Computed values

crystal & space group & case & functional & remark & result \\
\hline
tetragonal Ta$_{3}$In & P4/mmm, No. 123 & (100) plane strained biaxially by -2.4% & HSE & - & atomic volume 18.3 Å³ per atom \\
monoclinic Ba$_{2}$LaTaO$_{6}$ & C2/m, No. 12 & (001) biaxial strain, ε$_{∥}$ = -3%, ε$_{⊥}$ = 0 & GGA-PBEsol & without LO-TO splitting & top zone-centre optical mode 818 cm⁻¹ \\
antifluorite dimagnesium carbide & - & - & DFT-LDA & - & atomic volume 12.9 Å³ per atom \\
L12 NbRu$_{3}$ & - & - & HISS & without LO-TO splitting & top zone-centre optical mode 210 cm⁻¹ \\
trigonal Sc$_{2}$AlF$_{9}$ & P$\bar{3}$m1, No. 164 & (0001) plane strained biaxially by -1.6% & r²SCAN & - & ε$_{∞}$ (isotropic average) 2.049; static refractive index n(0) averaged over directions 1.431; birefringence n$_{∥}$ − n$_{⊥}$ relative to the optic axis 0.014 \\
stannite copper cadmium tin selenide & I$\bar{4}$2m, No. 121 & - & PET-OMAD-S (machine-learned potential) & without LO-TO splitting & top zone-centre optical mode 222 cm⁻¹ \\
Ba2SrV2O8 & R-3m & - & HSE & - & atomic volume 15.4 Å³ per atom \\
trigonal Sn$_{3}$SeTe$_{2}$ & P$\bar{3}$m1, No. 164 & in the Ge$_{3}$SeTe$_{2}$ lattice & HSE & - & calculated band gap 0.00 eV \\